Simulation summary

monoclinic TiGe2O6(001) in C2, slab thickness = 17.3 Å | DFT (PBEsol) | average nearest-neighbor distance ⟨dNN⟩: 1.768 Å | film thickness t from the outermost nuclear positions: 14.76 Å | minimum atomic pair distance r_min: 1.756 Å
tetragonal ordered RuGe0.5Si0.5 in P4/mmm | PET-OMat-S (machine-learned potential) (remark: without LO-TO splitting) | top zone-centre optical mode: 399 1/cm
orthorhombic Nb6AsP5(010) in Imm2, slab thickness = 15.1 Å | PET-OMAD-S (machine-learned potential) | E_surf: 2.91 J/m2
orthorhombic ordered LiTa0.5Nb0.5O3 in Amm2 | DFT (PBEsol) (remark: without LO-TO splitting) | top zone-centre optical mode: 879 1/cm
rhombohedral Ba3Al3SiGe2(10-10) in R32, slab thickness = 8.7 Å | DFT (PBE) | electronic DOS in a window of about ±0.2 eV centered on the Fermi energy: 0.590 states/eV per atom
SnCuO2, substitutional Sb impurity at the Cu site in a sheet, with 25% antimony | DFT-LDA | geometric thickness (center to center of the outermost atoms): 2.239 Å | mean dopant-site bond length (CN = 4): 2.074 Å | relative change in area per atom: 1.210 %
rhombohedral antimony triiodide in R-3 | r²SCAN+rVV10 (remark: doubtful) | effective mass of electrons: 0.51 m0
C15 ZrFe2 in Fd-3m, Ta substituting for Zr, 25% Ta | DFT (PBEsol) | unit-cell parameter a: 6.886 Å | mean dopant-site bond length (CN = 16): 2.872 Å | relative change in volume per atom: -2.108 %
trigonal In11SiGa4Te4Se12 in P3m1 | r²SCAN+D3(BJ) | calculated largest energy gap near the Fermi level: 0.400 eV | calculated E_LUMO − E_HOMO: 0.000 eV
titanium, (001) film, thickness ~12 Å, Sb replacing the outermost Ti atoms | DFT (PBEsol) | calculated bandgap energy: 0.00 eV
monoclinic Si8GeC7 in Pm | r2SCAN meta-GGA (remark: doubtful: it includes the strain energy of another functional's geometry) | energy of mixing ΔE_mix (reference states: SiGe and SiC, both in space group Pm): 18.90 meV/atom
triclinic silica in P1, neutral Li interstitial defect, supercell of 24 atoms | PW91 | calculated largest energy gap near the Fermi level: 5.291 eV | calculated E_LUMO − E_HOMO: 0.000 eV [experimental value: undoped SiO2 (quartz, P3121): band gap = 9.0 eV (approximate)]
Ta2SnGeO8 in I-4 | MACE-MPA-0 (machine-learned potential) | bulk modulus K: 155 GPa
cotunnite-type barium hydride(100), slab thickness = 13.3 Å | DFT (PBEsol) | EA: 2.05 eV
AsP, neutral As-on-P antisite (site 3 of 3) in a sheet, 36-atom cell | DFT (PBEsol) | EA: 4.02 eV
monoclinic BiSbSeTe2 in Pm, sheet, 1-layer slab | PBE+D3(BJ) (remark: doubtful) | EA: 4.66 eV
rhombohedral ordered InTe0.5Se0.5 in R3m, sheet, 3 layers thick | PBE+D3(BJ) | reciprocal of the direction-averaged inverse hole effective mass: 1.182 m0
CaSc2CO2 in I4/mmm, (100) surface, 3.9 Å film | DFT (PBE) | ionization potential: 2.37 eV
trigonal TiWAlC in P-3m1 | DFT-LDA | electronic DOS in a window of about ±0.4 eV centered on the Fermi energy: 0.369 states/eV per atom
orthorhombic PtNiGe2 in Pmn2_1 | DFT (PBEsol) | unit-cell parameter a: 3.597 Å | b: 5.511 Å | lattice constant c: 5.960 Å | density ρ: 11.22 g/cm³ | average nearest-neighbor distance ⟨dNN⟩: 2.418 Å | minimum atomic pair distance r_min: 2.409 Å
B2 TiRu, neutral Ru vacancy defect, ruthenium-rich, 32 atoms/cell | DFT (PBE) | E_f: 2.71 eV
MgCdTe2 in R3m, (11-20) surface, 6.9 Å film | DFT (PBEsol) | E_surf: 0.34 J/m2
MgP2SnS6, sheet | DFT (PBEsol) | EA: 3.85 eV
rock-salt cadmium selenide, neutral Se vacancy defect, cadmium-rich, 32 atoms/cell | DFT (PBE) | E_f: 0.24 eV